Computed values

| formula | space group | functional | result |
|---|---|---|---|
| Ni2PdP | Cmcm | r2SCAN | G 68 GPa; Young's modulus 183 GPa |
| Li3Ni7TiO11 | P1 | harmonic phonons (r2SCAN, with PBEsol+U's Born charges) | highest phonon frequency calculated with r2SCAN 637 cm⁻¹; minimum r2SCAN phonon frequency at cell-doubling zone-boundary points (negative if imaginary) 77 cm⁻¹; r2SCAN ratio of the top to the bottom of the first phonon gap (1 if gapless) 1.03; harmonic vibrational heat capacity per unit volume at 298 K calculated with r2SCAN 3.71 MJ/(m³·K) |